DFT results

With HSE, we obtain for tetragonal ZrTi2Mo (P4/mmm) a formation energy of 0.03 eV per atom.
Calculations on inverse Heusler Mn2RuSn (-1% biaxial strain in the (111) plane) with HISS yield a magnetic moment per atom of 2.08 μB/atom.
Calculations on monoclinic Ti2MoC (C2/m) with HSE yield a density of electronic states g(E) within roughly 0.2 eV on either side of the Fermi level of 0.415 states/eV per atom and a Fermi velocity averaged over the Fermi surface of 4.010 10⁵ m/s.
Calculations on tetragonal CdY2Ag (P4/mmm) with SG4 yield a cell volume per atom of 24.1 Å³/atom.
With GGA-PBEsol, we obtain for monoclinic MgCd2HgSeTe3 (Cm) an isotropic aggregate V_P of 3.176 km/s, a speed of sound (shear waves, polycrystal) of 1.491 km/s and an elastic-constant Debye temperature T_D of 156.6 K.
With RS-DDH, we obtain for tetragonal K2NaPO4 (I-4) a computed bandgap of 8.06 eV.
With PBEsol on HSE06 bands + spin-orbit coupling, we obtain for trigonal GaAlTeS (P3m1) (-0.8% biaxial strain in the (0001) plane) (remark: doubtful) a 300 K hole mobility μ_p, avg. over crystal directions of 197.2 cm²/Vs, a μ_p (∥ strained plane, avg., 300 K) of 295.7 cm²/Vs and a μ_p normal to the strained plane at room temperature of 0.380 cm²/Vs.
In the lab, Ga2O3 (C2/m) shows a formation enthalpy of -1091 kJ/mol. Calculations on alpha-gallium oxide (R-3c) with GGA-PBEsol yield a formation energy of -1.96 eV per atom.
With PET-OMAD-S (machine-learned potential), we obtain for cubic FeCoAl2 (Fm-3m) (at 10 GPa) a polycrystalline shear modulus in the Voigt-Reuss-Hill approximation of 135.6 GPa, a Hill-averaged Young's modulus of 339.5 GPa, a C11 of 357.4 GPa, a C12 of 163.5 GPa, a C44 of 169.7 GPa and a Hill-averaged Poisson ratio of 0.252.
With r²SCAN, we obtain for monoclinic Cd3Hg3Se2Te4 (Cm) (+1.2% uniaxial strain along [010]) (remark: without LO-TO splitting) a highest phonon wavenumber at q = 0 (without LO–TO splitting) of 172 cm⁻¹.
With r²SCAN, we obtain for orthorhombic Si2Ge3C (Imm2) (at 20 GPa) a minimum optical phonon frequency ω_min at the Γ point (imaginary modes negative) of 69.86 cm⁻¹.
Calculations on trigonal Mg3Be3Se4Te2 (P3m1) with GGA-PBEsol yield a computed bandgap of 1.17 eV.